Simulation summary

Calculations on yttrium-doped Hf0.75Zr0.25O2, antipolar orthorhombic phase (Pbca), 12.5% of cation sites doped, 3.12% of oxygen sites vacant as compensation (cell and ions relaxed to zero stress, single Hf21Zr7Y4O62 SQS cell) with DFT-r2SCAN yield a pseudocubic short-axis length of 5.065 angstrom, an intermediate pseudo-cubic cell parameter of 5.130 angstrom and a longest pseudocubic lattice parameter of 5.262 angstrom.

Calculations on P42/nmc tetragonal Hf0.5Zr0.5O2 containing 6.25% gallium and 6.25% phosphorus on the metal sites (cell and ions relaxed to zero stress, single Hf14Zr14Ga2P2O64 SQS cell) with r2SCAN+rVV10 (remark: not checked against measurements; the tetragonal cell is distorted, and is tetragonal only on average) yield a pseudocubic short-axis length of 5.042 angstrom, an intermediate pseudo-cubic cell parameter of 5.071 angstrom and a longest pseudocubic lattice parameter of 5.200 angstrom.

With DFT-PBEsol, we obtain for beryllium-doped HfO2, antipolar orthorhombic phase (Pbca), 3.12% of cation sites doped, 1.56% of oxygen sites vacant as compensation (ε_xx = ε_yy = 0% referred to the polar phase's (001) plane, this phase's own lowest-energy orientation, one SQS realization, Hf31BeO63) (remark: not checked against measurements) a pseudocubic short-axis length of 5.000 angstrom, an intermediate pseudo-cubic cell parameter of 5.033 angstrom and a longest pseudocubic lattice parameter of 5.229 angstrom.

Calculations on charge-compensated Sr-doped tetragonal Hf0.25Zr0.75O2 (P42/nmc) with Sr on 6.25% of cation sites and vacancies on 3.12% of O sites (cell and ions relaxed to zero stress, single Zr23Hf7Sr2O62 SQS cell) with DFT-PBEsol (remark: not checked against measurements; the tetragonal cell is distorted, and is tetragonal only on average; nearer to cubic than to tetragonal) yield a pseudocubic short-axis length of 5.115 angstrom, an intermediate pseudo-cubic cell parameter of 5.124 angstrom and a longest pseudocubic lattice parameter of 5.140 angstrom.

Calculations on gadolinium-doped HfO2, antipolar orthorhombic phase (Pbca), 6.25% of cation sites doped, 1.56% of oxygen sites vacant as compensation (ε_xx = ε_yy = -3% referred to the polar phase's (001) plane, this phase's own lowest-energy orientation, one SQS realization, Hf30Gd2O63) with DFT-r2SCAN (remark: not checked against measurements) yield a pseudocubic short-axis length of 4.898 angstrom, an intermediate pseudo-cubic cell parameter of 5.109 angstrom and a longest pseudocubic lattice parameter of 5.304 angstrom.

With r2SCAN+rVV10, we obtain for yttrium-doped HfO2, antipolar orthorhombic phase (Pbca), 6.25% of cation sites doped, 1.56% of oxygen sites vacant as compensation (ε_xx = ε_yy = -3% referred to the polar phase's (111) plane, this phase's own lowest-energy orientation, one SQS realization, Hf30Y2O63) (remark: not checked against measurements) a pseudocubic short-axis length of 4.975 angstrom, an intermediate pseudo-cubic cell parameter of 5.020 angstrom and a longest pseudocubic lattice parameter of 5.165 angstrom.

Calculations on charge-compensated Lu-doped tetragonal HfO2 (P42/nmc) with Lu on 6.25% of cation sites and vacancies on 1.56% of O sites (ε_xx = ε_yy = 0% referred to the polar phase's (111) plane, this phase's own lowest-energy orientation, one SQS realization, Hf30Lu2O63) with DFT (LDA) (remark: not checked against measurements) yield a pseudocubic short-axis length of 5.020 angstrom, an intermediate pseudo-cubic cell parameter of 5.031 angstrom and a longest pseudocubic lattice parameter of 5.091 angstrom.

With DFT (LDA), we obtain for polar orthorhombic (Pca21) HfO2 with Sr on 3.12% of the cation sites and compensating vacancies on 1.56% of the O sites (ε_xx = ε_yy = +2% referred to the polar phase's (001) plane, this phase's own lowest-energy orientation, one SQS realization, Hf31SrO63) (remark: not checked against measurements) a pseudocubic short-axis length of 4.921 angstrom, an intermediate pseudo-cubic cell parameter of 5.082 angstrom and a longest pseudocubic lattice parameter of 5.297 angstrom.

With DFT-HSE06, we obtain for monoclinic (P21/c) HfO2 with La on 3.12% and Y on 3.12% of cation sites and compensating vacancies on 1.56% of O sites (cell and ions relaxed to zero stress, single Hf30LaYO63 SQS cell) (remark: not checked against measurements) a pseudocubic short-axis length of 5.150 angstrom, an intermediate pseudo-cubic cell parameter of 5.200 angstrom and a longest pseudocubic lattice parameter of 5.323 angstrom.

With DFT-PBEsol, we obtain for Al-substituted m-phase ZrO2 (P21/c) with an Al cation fraction of 12.5% and a compensating O-vacancy fraction of 3.12% (ε_xx = ε_yy = 0% referred to the polar phase's (001) plane, this phase's own lowest-energy orientation, one SQS realization, Zr28Al4O62) (remark: not checked against measurements) a pseudocubic short-axis length of 5.009 angstrom, an intermediate pseudo-cubic cell parameter of 5.234 angstrom and a longest pseudocubic lattice parameter of 5.261 angstrom.

With DFT (LDA), we obtain for polar orthorhombic (Pca21) HfO2 with La on 6.25% of the cation sites and compensating vacancies on 1.56% of the O sites (ε_xx = ε_yy = +1% referred to the polar phase's (001) plane, this phase's own lowest-energy orientation, one SQS realization, Hf30La2O63) (remark: not checked against measurements) a pseudocubic short-axis length of 4.979 angstrom, an intermediate pseudo-cubic cell parameter of 5.053 angstrom and a longest pseudocubic lattice parameter of 5.263 angstrom.

With DFT-r2SCAN, we obtain for the non-polar Pbcn phase of HfO2 with 6.25% of the cations replaced by Ca and 6.25% by W (cell and ions relaxed to zero stress, single Hf28Ca2W2O64 SQS cell) (remark: not checked against measurements) a pseudocubic short-axis length of 4.909 angstrom, an intermediate pseudo-cubic cell parameter of 5.233 angstrom and a longest pseudocubic lattice parameter of 5.759 angstrom.

With DFT (LDA), we obtain for lanthanum-doped Hf0.5Zr0.5O2, antipolar orthorhombic phase (Pbca), 12.5% of cation sites doped, 3.12% of oxygen sites vacant as compensation (ε_xx = ε_yy = -2% referred to the polar phase's (001) plane, this phase's own lowest-energy orientation, one SQS realization, Hf14Zr14La4O62) (remark: not checked against measurements) a pseudocubic short-axis length of 4.966 angstrom, an intermediate pseudo-cubic cell parameter of 5.123 angstrom and a longest pseudocubic lattice parameter of 5.262 angstrom.

With r2SCAN+rVV10, we obtain for the P21/c monoclinic phase of HfO2 with Al dopants on 9.38% of cation sites and V co-dopants on 9.38% (cell and ions relaxed to zero stress, single Hf26Al3V3O64 SQS cell) (remark: not checked against measurements) a pseudocubic short-axis length of 5.045 angstrom, an intermediate pseudo-cubic cell parameter of 5.057 angstrom and a longest pseudocubic lattice parameter of 5.318 angstrom.

With DFT-PBEsol, we obtain for the P21/c monoclinic phase of ZrO2 with Sc dopants on 3.12% of cation sites and V co-dopants on 3.12% (cell and ions relaxed to zero stress, single Zr30ScVO64 SQS cell) (remark: not checked against measurements) a pseudocubic short-axis length of 5.119 angstrom.

With r2SCAN+rVV10, we obtain for polar orthorhombic (Pca21) ZrO2 with Be on 3.12% of the cation sites and compensating vacancies on 1.56% of the O sites (ε_xx = ε_yy = -2% referred to the polar phase's (111) plane, this phase's own lowest-energy orientation, one SQS realization, Zr31BeO63) (remark: not checked against measurements) a pseudocubic short-axis length of 5.029 angstrom, an intermediate pseudo-cubic cell parameter of 5.039 angstrom and a longest pseudocubic lattice parameter of 5.227 angstrom.

With r2SCAN+rVV10, we obtain for monoclinic (P21/c) Hf0.25Zr0.75O2 with Gd on 6.25% of the cation sites and compensating vacancies on 1.56% of the O sites (stress-free, one quasi-random Zr23Hf7Gd2O63 cell) (remark: not checked against measurements) a pseudocubic short-axis length of 5.165 angstrom, an intermediate pseudo-cubic cell parameter of 5.223 angstrom and a longest pseudocubic lattice parameter of 5.325 angstrom.

With DFT (LDA), we obtain for polar orthorhombic (Pca21) ZrO2 with La on 6.25% of the cation sites and compensating vacancies on 1.56% of the O sites (ε_xx = ε_yy = +3% referred to the polar phase's (111) plane, this phase's own lowest-energy orientation, one SQS realization, Zr30La2O63) (remark: not checked against measurements) a pseudocubic short-axis length of 5.103 angstrom, an intermediate pseudo-cubic cell parameter of 5.162 angstrom and a longest pseudocubic lattice parameter of 5.230 angstrom.

Calculations on ZrO2 in the tetragonal P42/nmc structure with 1.56% N and 1.56% H on the anion sublattice (Zr32O62NH cell at its equilibrium lattice parameters) with DFT-r2SCAN (remark: not checked against measurements) yield a pseudocubic short-axis length of 5.092 angstrom, an intermediate pseudo-cubic cell parameter of 5.094 angstrom and a longest pseudocubic lattice parameter of 5.223 angstrom.

With DFT-PBEsol, we obtain for antipolar orthorhombic (Pbca) HfO2 with Eu on 6.25% of the cation sites and compensating vacancies on 1.56% of the O sites (stress-free, one quasi-random Hf30Eu2O63 cell) (remark: not checked against measurements) a pseudocubic short-axis length of 5.029 angstrom, an intermediate pseudo-cubic cell parameter of 5.074 angstrom and a longest pseudocubic lattice parameter of 5.237 angstrom.

Calculations on P42/nmc tetragonal HfO2 containing 12.5% yttrium and 6.25% tungsten on the metal sites (cell and ions relaxed to zero stress, single Hf26Y4W2O64 SQS cell) with DFT (LDA) (remark: not checked against measurements; the tetragonal cell is distorted, and is tetragonal only on average) yield a pseudocubic short-axis length of 5.037 angstrom, an intermediate pseudo-cubic cell parameter of 5.066 angstrom and a longest pseudocubic lattice parameter of 5.130 angstrom.

With DFT-HSE06, we obtain for HfO2 in the monoclinic P21/c phase, anion-codoped with N (1.56% of anion sites) and H (1.56% of anion sites) (Hf32O62NH cell at its equilibrium lattice parameters) (remark: not checked against measurements) a pseudocubic short-axis length of 5.130 angstrom, an intermediate pseudo-cubic cell parameter of 5.171 angstrom and a longest pseudocubic lattice parameter of 5.302 angstrom.

With DFT-PBEsol, we obtain for strontium-doped Hf0.5Zr0.5O2, antipolar orthorhombic phase (Pbca), 3.12% of cation sites doped, 1.56% of oxygen sites vacant as compensation (ε_xx = ε_yy = 0% referred to the polar phase's (111) plane, this phase's own lowest-energy orientation, one SQS realization, Zr16Hf15SrO63) (remark: not checked against measurements) a pseudocubic short-axis length of 5.026 angstrom, an intermediate pseudo-cubic cell parameter of 5.087 angstrom and a longest pseudocubic lattice parameter of 5.250 angstrom.

With r2SCAN+rVV10, we obtain for polar orthorhombic (Pca21) ZrO2 with Ga on 6.25% of the cation sites and compensating vacancies on 1.56% of the O sites (ε_xx = ε_yy = +1% referred to the polar phase's (111) plane, this phase's own lowest-energy orientation, one SQS realization, Zr30Ga2O63) (remark: not checked against measurements) a pseudocubic short-axis length of 5.064 angstrom, an intermediate pseudo-cubic cell parameter of 5.086 angstrom and a longest pseudocubic lattice parameter of 5.289 angstrom.